Simulation summary

Crystal; Space group; Functional; Result
La2Cr2C2N; C2/m, #12; r2SCAN meta-GGA; "partial DOS of La 5d states at EF per eV and La atom 0.43; partial DOS of La 4f states at EF per eV and La atom 0.11; partial DOS of Cr 3d states at EF per eV and Cr atom 0.95; partial DOS of C 2p states at EF per eV and C atom 0.19; partial DOS of N 2p states at EF per eV and N atom 0.094"
C11H11NO4S; P-1, #2; r²SCAN+rVV10; "number of 2p electrons per carbon atom in filled states 2.8; normalized first moment of the occupied C 2p projected density of states about the VBM -5.08 eV; number of 1s electrons per hydrogen atom in filled states 0.6; normalized first moment of the occupied H 1s projected density of states about the VBM -5.53 eV; number of 2p electrons per oxygen atom in filled states 4.7; normalized first moment of the occupied O 2p projected density of states about the VBM -4.02 eV"